DFT results

| Crystal | Symmetry | Case | Method | Remark | ΔE_sub [eV] |
|---|---|---|---|---|---|
| Gd2Ge2O7 | C2/m | S substituting for O (site 3 of 3), 1 in 21 | SevenNet-l3i5 (machine-learned potential) | - | 2.72 |
| Al3HfPd4 | R-3m | Nb atom occupying a Hf lattice site (Nb_Hf), on 1 of 4 sublattice sites | r2SCAN meta-GGA | - | 1.35 |
| A15 AuV3 | - | Ge atom occupying a vanadium lattice site (Ge_V), on 1 of 24 sublattice sites | HSE06 hybrid DFT | doubtful: it includes the strain energy of another functional's geometry | -0.14 |
| BaCaMg | C2/m | Zr atom occupying a Ca lattice site (Zr_Ca), on 1 of 12 sublattice sites | r²SCAN+D3(BJ)+SOC | doubtful: it includes the strain energy of another functional's geometry | 1.68 |
| BaGaGe | P63/mmc | La atom occupying a Ba lattice site (La_Ba) (site 2 of 2), on 1 of 12 sublattice sites | HSE06 hybrid DFT | - | -0.61 |
| RhPt4 | R-3m | Ir substituting for Pt (next to 12 Pt), 1 in 28 | GGA-PBEsol | - | 0.29 |
| La2Ir2Cu | C2/m | Ba substituting for La, 1 in 12 | PET-MAD-S 1.6 (machine-learned potential) | - | 1.34 |
| GeNa2O5Ti | P4/nmm | Ga atom occupying a Ge lattice site (Ga_Ge), on 1 of 4 sublattice sites | BEEF-vdW | doubtful: it includes the strain energy of another functional's geometry | 1.66 |
| SSe7Sn3Ti | P3m1 | Sc atom occupying a Ti lattice site (Sc_Ti), on 1 of 4 sublattice sites | DFT-LDA | doubtful: it includes the strain energy of another functional's geometry | -1.12 |
| Cd5Mg3Te8 | Pm | Bi atom occupying a Te lattice site (Bi_Te) (site 4 of 8), on 1 of 16 sublattice sites | PET-OMat-S (machine-learned potential) | - | 1.98 |
| AsBrHg3S4 | P63mc | In atom occupying a Hg lattice site (In_Hg), on 1 of 12 sublattice sites | GGA-PBEsol | doubtful | -0.05 |
| Ba2BiPd4Sn3 | P-4m2 | Cd atom occupying a Sn lattice site (Cd_Sn) (4-fold site), on 1 of 9 sublattice sites | r2SCAN meta-GGA | - | 0.30 |
| TiNb3C2P2 | P3m1 | Se substituting for P (next to 3 Nb and 3 Ti), 1 in 8 | BEEF-vdW | doubtful: it includes the strain energy of another functional's geometry | 0.42 |
| Ag2LaMg | P63/mmc | Au atom occupying an Ag lattice site (Au_Ag), on 1 of 16 sublattice sites | WC | doubtful: it includes the strain energy of another functional's geometry | -0.96 |
| LuRhSn | P31m | Ag atom occupying a Rh lattice site (Ag_Rh) (next to 6 Lu and 3 Sn), on 1 of 9 sublattice sites | r²SCAN+SOC | doubtful: it includes the strain energy of another functional's geometry | 0.94 |
| MgZn3STe3 | Amm2 | P substituting for S, 1 in 4 | GGA-PBEsol | - | 1.45 |